Calculated properties

Crystal  Symmetry  Case  Method  Remark  Result  lab value
Chevrel-phase Mo3S4  -  Br dopant on a S site (3-fold site), 1 out of 16  DFT-r2SCAN  -  ΔE_sub -0.20 eV  -
Ru3RhAl4 (100) surface  I4/mmm  film thickness 4.2 Å  HISS  -  computed VBM–CBM gap 0.00 eV  -
MoCrMnAl  F-43m  -  DFT (LDA)  -  atomic volume 12.4 Å³ per atom  -
RhPt2  I4/mmm  neutral vacant Pt site, 27 atoms/cell  DFT-r2SCAN  -  mean outward relaxation of the nearest neighbours around the defect -0.074 Å; largest atomic shift in the host crystal 0.084 Å  -
Mo3Se4  R-3  -  DFT-PBEsol  -  computed widest DOS gap near the Fermi level EF 0.581 eV; computed energy separation between the highest filled and lowest empty states 0.000 eV  band gap = 0 eV (Chevrel phase, a metal, no gap)
Cs2PdHgCl6 (100) surface  I4/mmm  film thickness 14.8 Å  DFT-r2SCAN  -  E_vac − E_CBM 4.96 eV  -
Nb3SiC  Cmcm  N dopant on a C site, 1 out of 6  SG4  -  mean density of states in a window of roughly ±0.4 eV centred on EF 0.443 states/eV per atom  -
Mg3BN3 (0001) surface  P63/m  film thickness 6.7 Å  MVS  -  E_vac − E_CBM 2.39 eV  -
α-Li2O (311) surface  -  film thickness 5.5 Å  HISS  -  computed direct band gap 4.164 eV  -
Mg2LaSi2  P4/mmm  neutral interstitial Si, 40-atom host supercell, chemical potentials taken from the elemental phases  DFT-PBEsol  -  defect formation energy 2.28 eV  -
Nb2W  I4/mmm  -  SG4  -  mean density of states in a window of roughly ±0.2 eV centred on EF 0.946 states/eV per atom; mean Fermi speed 5.461 10⁵ m/s  -
CdZn3Te4  R3m  neutral Te vacancy (site 1 of 4), 32-atom cell  DD-r²SCANH  -  computed widest DOS gap near the Fermi level EF 1.879 eV; computed energy separation between the highest filled and lowest empty states 1.879 eV  -
V4Ru3Co  P4/mmm  -  optPBE-vdW  doubtful: it includes the strain energy of another functional's geometry  enthalpy of formation -0.20 eV/atom  -
HfZr2Fe6Al3  Immm  -  DFT-PBEsol  -  enthalpy of formation -0.37 eV/atom  -
LuMnRuSi2  I-4m2  -  DFT-PBEsol  -  atomic volume 15.4 Å³ per atom  -
Hf2TaC2N  P3m1  (11-20) surface, 8.0 Å film  DFT-r2SCAN  -  mean density of states in a window of roughly ±0.2 eV centred on EF 0.365 states/eV per atom  -
FeBi2HfO6  P21/c  Sn dopant on a Bi site, 1 out of 8  DFT-HSE06  -  net spin magnetization integrated over the cell 17 Bohr magnetons; maximum local spin moment 4.190 Bohr magnetons  -
K2Pd2CoS4 (110) surface  Fmmm  film thickness 5.3 Å  PBEsol+SOC  -  mean density of states in a window of roughly ±0.2 eV centred on EF 0.629 states/eV per atom; maximum local spin moment 1.447 Bohr magnetons; largest orbital moment magnitude on any atom 0.051 Bohr magnetons  -
C3NH5Br  P-1  two-dimensional structure, 1 ML  HSE06+D3  -  height difference Δz between the highest and lowest atoms 4.099 Å; lattice parameter a 5.322 Å; b 8.852 Å  -
FePt4Pd  -  thin film exposing the (101) face, thickness ≈ 11 Å, Ni substituted for the outermost Pt  DFT-r2SCAN  -  magnetization M 0.94 μ_B/atom  -
CsKZn2As2  P-3m1  neutral As interstitial, 24-atom cell, from the pure elements  r²SCAN+SOC  doubtful: it includes the strain energy of another functional's geometry  defect formation energy 1.56 eV  -
Ga3AlBAs5 (100) surface  Imm2  film thickness 7.7 Å  DFT-r2SCAN  -  surface energy 0.71 J/m²  -
CsIBr2 (11-20) surface  R-3m  film thickness 6.4 Å  vdW-DF3-opt1  -  surface energy 0.16 J/m²  -
PtPd8  I4/mmm  -  DFT-PBEsol  -  mean density of states in a window of roughly ±0.2 eV centred on EF 2.103 states/eV per atom  -